bare CoSi2(111), ending in a Si-Co-Si trilayer, surface Co atom (bonded to H and 7 Si; 0.6 Å below the adsorbate-free surface's top heavy atom) beside reacted SiH3(NiPr2) (split into C6H16NSi (on Co and Si) and H (on Co and Si)), coverage 0.91 per nm²
functional: RPBE ΔSCF on r²SCAN+rVV10 geometries
remark: its lab check passed, but had no case like this; other products may be lower
Co 2p3/2 binding energy shift relative to the substrate peak: -0.07 eV

bare Co(0001) slab, surface Co atom (bonded to 9 Co, and to 2 F of the adsorbate; 0.1 Å above the adsorbate-free surface's top heavy atom) beside reacted F2 (split into 2 × F (on Co)), adsorbed at an areal density of 1.19/nm²
functional: r²SCAN ΔSCF on r²SCAN+rVV10 geometries
remark: its lab check passed, but had no case like this; other products may be lower; about the mean of a spin-split line
Co 2p3/2 binding energy shift relative to the substrate peak: -0.06 eV
initial-state contribution to the Co 2p3/2 core-level shift relative to the substrate peak: -0.19 eV
Co 2p3/2 core-level shift from the substrate line (final-state part only): 0.13 eV